[r2SCAN meta-GGA] Ba2LaIr (R3m): interband ε2 averaged over 800–2500 nm = 22
[r2SCAN+rVV10] C24H20Cl2CuN4O4 (P-1): opposite-spin valence band edge below the VBM = 0.17 eV, absolute difference between majority- and minority-spin CBM energies = 0.36 eV
[r2SCAN meta-GGA] CoNi5 (P4/mmm) (remark: metallic, and in good metals electrons carry most of the heat): ratio of bulk modulus to shear modulus = 2.09, longitudinal wave velocity = 6.28 km s⁻¹, S-wave velocity VS = 3.40 km s⁻¹, Debye velocity = 3.79 km s⁻¹, T_Debye = 515 K, κ_min = 1.5 W/m-K
[r2SCAN meta-GGA] BiMnPtO6 (P4_2nm): ρλ along the worst axis = 165 ×10⁻¹⁶ Ω m²